Computed values

NaPtUS3 [Cmcm] by r²SCAN -> electron effective mass 5.30 mₑ
Rb2HfCl4F2 [C2/m] by r2SCAN+rVV10 -> electron effective mass 2.20 mₑ
Ga2SiS [I-42d] by HSE06 with spin–orbit coupling -> electron effective mass 0.46 mₑ
NbBr5 [P-1] by r2SCAN+rVV10 -> electron effective mass 5.00 mₑ
K2AgYbCl6 [R-3m] by r2SCAN+rVV10 -> electron effective mass 5.90 mₑ
Li2PbThCl8 [P-1] by r2SCAN+rVV10 -> electron effective mass 3.70 mₑ
Rb2TmYS4 [P2/m] by r2SCAN+rVV10 -> electron effective mass 0.56 mₑ
RbYBe2Cl8 [R-3] by r2SCAN+rVV10 -> electron effective mass 3.50 mₑ